When the etch step (*Si)2GeF2 + F(g) → (*Si)GeF3 + *Si• (F• breaking the Ge-Si back bond, from the Ge side; once the site has reacted with 1 F2) on Si$_{0.5}$Ge$_{0.5}$(100) (2×1) reconstruction with one F on each atom of the dimers (initial Ge site coordination: 2 F at 1.72/1.77 Å + 2 Si at 2.39/2.40 Å, A$_{cell}$ = 1.22 nm²) is calculated with r2SCAN+rVV10 (remark: one random arrangement of the alloy; the etchant has already bound at the start; the saddle may be that of another motion), the r(Ge-F) at the TS, bond formed is 2.16 Å, the germanium-silicon distance in the transition-state geometry, for the bond that breaks is 2.54 Å and the lower bound on the magnitude of the transition-state imaginary frequency is 253 cm^-1.
We ran r2SCAN+rVV10 on the etch step (*Ge)2(*GeCl)GeCl + HF(g) → (*Ge)2GeClF + *GeHCl (HF breaking the Ge-Ge dimer bond) on Cl-Ge(100) surface (2×1, 1 Cl on each dimer atom) (cell area 1.28 nm²) and found that its Ge-F distance at the transition state (a bond that the reaction forms) is 2.09 Å, its Ge-H distance at the transition state (a bond that the reaction forms) is 2.00 Å, its fluorine–hydrogen separation in the transition state for the bond that breaks is 1.02 Å and its TS bond distance of the Ge–Ge bond cleaved in the reaction is 3.26 Å.
We ran r2SCAN+rVV10 on the etch step *Ge + *OH + HF(g) → *Ge-F + H2O(g) (HF turning OH into H2O; once the site has reacted with 1 HF) on pristine rutile GeO$_{2}$(110) (1.07 nm² supercell) (remark: sensitive to the slab's thickness) and found that its r(Ge-F) at the TS, bond formed is 1.96 Å, its r(O-H) at the TS, bond formed is 1.22 Å, its fluorine-hydrogen distance in the transition-state geometry, for the bond that breaks is 1.17 Å, its O–Ge distance at the saddle point, shorter of two bonds broken by the reaction is 2.11 Å, its O-Ge interatomic distance at the saddle point, longer of two bonds the reaction breaks is 2.11 Å and its lower bound on the magnitude of the transition-state imaginary frequency is 404 cm^-1.